First-principles data

## Si0.5Ge0.5(100)-(2×1), with one Cl on each dimer atom, one impact of a neutral 15 eV Ar atom, incident along the normal, aimed at a point 0.1 Å from the highest Si atom, on a line that passes 0.64 Å from Cl 1.9 Å above the top and 0.10 Å from Si at the top, slab at 0 K, depths below the host's highest atom, negative above it
r²SCAN molecular dynamics results
remark: one trajectory, not a mean
kinetic energy of the slab (at 1.3 fs): 0.00 eV
kinetic energy of the slab (at 8.9 fs): 0.00 eV
kinetic energy of the slab (at 16.6 fs): 0.02 eV
kinetic energy of the slab (at 25 fs): 0.78 eV
kinetic energy of the slab (at 29.2 fs): 2.68 eV
kinetic energy of the slab (at 40.7 fs): 9.52 eV